- Cu1 Rh2 S4 (space group #141), neutral Cu vacancy, 28-atom cell: PBE mean outward shift of the defect site's first shell of neighbours 0.004 Å, largest shift of a host atom 0.038 Å
- Co2 Rh3 Ru7 (space group #189): SevenNet-0 (machine-learned potential) formation energy 0.11 eV per atom
- Ba4 O12 Pb1 Sn1 Zr2 (space group #139): PBE (remark: doubtful: it includes the strain energy of another functional's geometry) energy of mixing from Ba2ZrSnO6 and Ba2ZrPbO6 in the P4/mmm structure -1.897 meV/atom
- (0001)-oriented hexagonal TaSi2 surface, 6.6 Å film: PBE mean distance to the nearest neighbour 2.610 Å, distance between the film's outermost nuclei 4.555 Å, shortest distance between two atoms 2.560 Å
- InGa2P3 (space group Imm2), (010) surface, 11.8 Å film: PBE (remark: doubtful: it includes the strain energy of another functional's geometry) surface energy 0.73 J/m²
- trigonal Se (space group #154), neutral vacancy, 27-atom cell, from the pure elements: PET-OMat-S+D3(BJ) (machine-learned potential) formation energy 1.18 eV
- MAX-phase Ti2GaC, neutral O at an interstitial site, 32-atom cell, from the pure elements: PBEsol formation energy -2.76 eV
- Fe1 Na1 O2 (space group #12): LDA+U largest spin moment on one atom 4.176 μB [experimental value: Fe1 Na1 O2 (β, Pna21): ordered moment 4.2 μB (for Fe, 290 K)]
- Cu3 Pd2 (space group #166): PBE density of states within about 0.2 eV of the Fermi level 0.539 states/eV per atom
- Ge1 O4 Si1 (space group #65), Sn on the Ge site, 1 in 4: PBE0@PBE calculated widest gap near the Fermi level 5.085 eV, calculated gap between filled and empty levels 5.085 eV
- In6As5N (space group P31m): HSE06 calculated widest gap near the Fermi level 0.247 eV, calculated gap between filled and empty levels 0.247 eV
- Cd2 S1 Se1 (space group #123), neutral S-on-Se antisite, 32-atom cell: PBE (remark: doubtful) density of states within about 0.4 eV of the Fermi level 0.091 states/eV per atom
- (110)-oriented rock-salt ZnO surface, 6.0 Å film: PBE (remark: doubtful: it includes the strain energy of another functional's geometry) surface energy 1.27 J/m²
- (100)-oriented Hf1 O4 Sn1 surface (space group #65), 10.1 Å film: r2SCAN ionization potential 7.54 eV
- smithsonite (ZnCO3) (space group #167): PBEsol calculated band gap 3.61 eV
- (001)-oriented orthorhombic CrB surface, 14.5 Å film: r2SCAN (remark: doubtful: it includes the strain energy of another functional's geometry) surface energy 3.68 J/m²
- wurtzite SiGe (space group P63mc): PET-OMAD-S (machine-learned potential) volume 21.2 Å³ per atom
- (010)-oriented Mo1 Si2 Ti1 surface (space group #11), 5.9 Å film: LDA work function 4.62 eV
- Co5Pt (space group P2/m): PBEsol net magnetic moment 1.46 μB per atom
- Hf1 Se4 Ta1 (space group #10): LDA density of states within about 0.2 eV of the Fermi level 0.355 states/eV per atom, shear modulus (Hill average) 36.27 GPa, Young's modulus (Hill average) 87.46 GPa
- (111)-oriented bcc Fe surface (space group #229), 4.0 Å film: PBEsol net magnetic moment 2.61 μB per atom
- Ti4PdPt3Ge4 (space group P-43m), neutral Pt vacancy, 24-atom cell, from the pure elements: r2SCAN formation energy 3.41 eV
- Ac2O2BrCl (space group P4mm), I substituting for Cl, 1 in 4: PBEsol calculated widest gap near the Fermi level 3.950 eV, calculated gap between filled and empty levels 3.950 eV
- Se1 Te1 Ti1 (space group #187), Sb on the Te site, 1 in 8: rev-vdW-DF2 lattice constant a 3.538 Å, lattice constant c 13.32 Å, mean distance from the doped site to its 3 nearest neighbours 2.921 Å, change in volume per atom -1.352 %
- Nb1 S2 Se2 W1 (space group #187), P on the S site, 1 in 8: GFN1-xTB (tight binding) density of states within about 0.4 eV of the Fermi level 0.658 states/eV per atom
- NiAs-type MnSb (space group P63/mmc), (10-10) surface, 7.1 Å film: PBE density of states within about 0.2 eV of the Fermi level 0.597 states/eV per atom, spin polarisation near the Fermi level 8.97 %, largest spin moment on one atom 3.422 μB
- TiPdSi2 (space group P21/m), Nb substituting for Ti, 12.5% Nb: PBEsol lattice constant a 4.864 Å, lattice constant b 3.516 Å, lattice constant c 6.893 Å, mean distance from the doped site to its 7 nearest neighbours 2.643 Å, change in volume per atom 0.174 %
- (100)-oriented Fe3 Ni2 Pt1 surface (space group #65), 5.5 Å film: LDA work function 4.74 eV
- Pt3 S4 Se4 Sn1 (space group #10), neutral S vacancy (site 2 of 2), 24-atom cell, from the pure elements: PBE (remark: doubtful: it includes the strain energy of another functional's geometry) formation energy 1.77 eV
- W2MoSi3Ge3 (space group C2): PET-MAD-S 1.6 (machine-learned potential) shear modulus (Hill average) 134.2 GPa, Young's modulus (Hill average) 322.4 GPa, highest zone-centre vibration of the computed cell 365.8 cm⁻¹, energy of mixing from W2MoSi6 and W2MoGe6 in the C222 structure 31.81 meV/atom
- Pt3 Ru1 (space group #221): PBEsol density 19.54 g/cm³, mean distance to the nearest neighbour 2.742 Å, lattice constant a 3.878 Å, mean distance from Pt to its 12 nearest neighbours 2.742 Å, mean distance from Ru to its 12 nearest neighbours 2.742 Å
- (10-10)-oriented Al3 Cu2 surface (space group #164), 10.8 Å film: LDA surface energy 1.71 J/m²